- cubic Al3Sc [No. 221], freestanding 1.18-nm-thick (111)-oriented thin film, 5 atomic layers, with 3.5 F atoms/nm² adsorbed in an ordered layer on the top face, 300 K, current along [10-1]: RPBE on rescaled r2SCAN geometries (remark: not checked against measurements) ballistic conductance normalised to width 4.73 G₀/nm, area-normalized ballistic conductance 0.307 ×10¹⁵ S/m², conductance per unit cross section relative to bulk in the ballistic limit 0.547, σ/σ_bulk in the constant relaxation time approximation with τ = τ_bulk 0.232, G_bal/G_bal,clean along the same crystal direction 0.897
- the reaction CH3CH(C)NCHCNCCH2* + O* → CH3CH(C)NCHCNCCH* + OH* on Ni(111): rev-vdW-DF2 (remark: this method missed its lab check) ETS − EIS, with the reactants adsorbed separately as the initial state 0.93 eV
- amorphous In-Ga mixed oxide with a molar In-to-Ga ratio of 1:1, O atom (neighbours Ga at 1.86 Å (which has 4 O), Ga at 1.90 Å (4 O), Ga at 1.92 Å (4 O); 2.61 Å from the defect) at an O vacancy (charge 0; the missing O was bonded to 2 In and 1 Ga; nearest metals In at 1.6 Å, In at 1.8 Å, Ga at 2.2 Å, Ga at 3.6 Å and Ga at 3.7 Å): r2SCAN ΔSCF (remark: not checked against measurements; a learned potential made the glass) O 1s core-level binding energy shift relative to the O average in the defect-free film 1.20 eV
- clean NiSi(010) surface (indexed in Pnma with b as the shortest axis), O atom (bonded to C, and to Si of the surface) of intact adsorbed CO2, coverage 0.89 per nm²: r2SCAN ΔSCF on r2SCAN+rVV10 geometries (remark: its lab check passed, but had no case like this; the thin slab distorts; the surface is metastable, as it has a lower form) EB(O 1s) (EF = 0, calibrated to one experimental line) 531.36 eV
- pristine GaN(10-10), ordered monolayer of the thiol C8H18S (R-SH → RS* + H*, R = octyl, H* on a surface anion), 4.06 molecules per nm², 2 per cell: optB88-vdW on rev-vdW-DF2 geometries (remark: not checked against measurements) reaction energy per molecule relative to the uncoated surface and gas-phase molecules (negative = favorable) -3.64 eV
- Cu, vacancy paired with substitutional Ta, in the lowest form on its migration path: r2SCAN meta-GGA (remark: a rival form or path lies close; the same calculation in PBEsol missed its lab check) lowest eigenvalue of the elastic dipole tensor (positive for lattice expansion) 0.2 eV, intermediate principal elastic dipole component (sign convention: positive = expansive) 3.2 eV, elastic dipole tensor, max. principal value (> 0 for expansion) 4.5 eV
- zinc-blende GaAs [F-43m], vacancy of Ga, charge -1, spin 1, about C3v symmetry, nucleus: As with 3 Ga at 2.44 to 2.46 Å, with the most spin, mean of 3 alike: DD-PBE0 on HSE06 geometries (remark: probably depends on the cell's size; the isotropic part lacks core polarization) ⁷⁵As isotropic hyperfine coupling constant a_iso 160 MHz, ⁷⁵As anisotropic hyperfine constant b (A∥ = a + 2b) 48.8 MHz
- amorphous mixed oxide of indium, gallium and zinc in the atomic proportions 4:1:1, O atom (bonded to 3 In and 1 Ga at 1.91 to 2.47 Å), defect-free, quenched sample 2: r2SCAN meta-GGA (remark: such values missed their lab check; a learned potential made the glass; the sign means little, as η is near 1) nuclear quadrupole coupling constant C_Q of ¹⁷O 2.60 MHz, asymmetry parameter η of the electric field gradient tensor 0.99
- amorphous In-Ga mixed oxide with a molar In-to-Ga ratio of 3:1, O atom (bonded to 4 In; 2.66 Å from the defect) at an O vacancy (charge +2; the missing O was bonded to 3 In; nearest metals In at 2.2 Å, In at 2.3 Å, In at 2.3 Å, In at 3.6 Å and In at 3.6 Å): r2SCAN meta-GGA (remark: such values missed their lab check; a learned potential made the glass; the sign means little, as η is near 1) nuclear quadrupole coupling constant C_Q of ¹⁷O 2.70 MHz, asymmetry parameter η of the electric field gradient tensor 0.95
- gaseous Si(allyl)F3⁺, doublet, cation of: (allyl)trifluorosilane: ωB97X-D3(BJ) ZPVE 2.164 eV
- cleavage of the CHF2–I bond in gas-phase CHF2I: B2GP-PLYP-D3(BJ)//ωB97X-D3(BJ) (remark: not checked against measurements) dissociation energy at 0 K 2.13 eV
- the reaction RhCl(PF3)* → RhCl* + PF3* on Rh(111): harmonic transition-state theory on RPBE//rev-vdW-DF2 log10 k_fwd (s⁻¹) at 200 °C 7.3, log10 k_fwd (s⁻¹) at 300 °C 8.3, log10 k_fwd (s⁻¹) at 400 °C 9.0, log10 of the reverse rate coefficient in s⁻¹ per surface site at 300 °C, for unit coverages of the reacting species 9.3